An ordered monolayer of the phosphonic acid C6H2F5O3P (R-PO(OH)2 → RPO3H* + ½ H2, R = pentafluorophenyl) on bare Al(111) was studied in optB88-vdW on rev-vdW-DF2 geometries (remark: this kind of calculation missed its lab check), where its optimal packing density among 2.9, 3.63 and 4.15 (lowest energy per molecule) equals 3.63 molecules/nm². Within r²SCAN+rVV10, a cluster of 3 Re atoms on adsorbate-free tetragonal W2N(001) isostructural with β-Mo2N (putative global minimum, including any reaction with the surface) (remark: this method missed its lab check; it reacts with the surface, and a lower structure may well be missing; the program warned about an electronic state; the slab's magnetism may be an artefact; the surface is metastable, as it has a lower form) is found to have an energy gain per atom on clustering of isolated adatoms (positive if clustering is favorable) of 0.09 eV, an excess energy per atom relative to the bulk metal of 0.49 eV and a per-atom atomization energy of the supported cluster, to free atoms and the bare surface of 7.47 eV.